[PBE0-D3(BJ) on r²SCAN+rVV10 geometries] AlN with an amorphous structure, reaction Al-N + CH3OH → Al-OCH3 + H-N of one molecule with one Al-N bond, at one 1.9 Å bond picked for a low transition state, with the attacked Al bonded to 4 N, and the leaving N to 5 Al at angles of 85°, 96°, 104° and 133° to the bond (remark: barely checked against measurements; a learned potential made the glass; other bonds change too; probably about 0.2 eV too low, to judge by coupled cluster on molecules; the search is unsure in glasses with a metal; includes the molecule's move from another atom, where it may react more easily; next to no barrier is left with zero-point energy; the attacked bond doesn't fully break): transition-state energy above the molecule's lowest state beside the bond = 0.02 eV